Computed values

Crystal	System	Theory	Remark	Quadrupole coupling eQVzz/h of ⁵⁹Co [MHz]	Field-gradient asymmetry η
corundum (Al2O3)	Co at the Al position (Co(Al)), charge +1, spin 1/2, about C3 symmetry, nucleus: Co with 6 O at 1.86 to 1.90 Å, part of the defect and with the most spin	hybrid DFT (HSE06)	not checked against measurements	148	0.00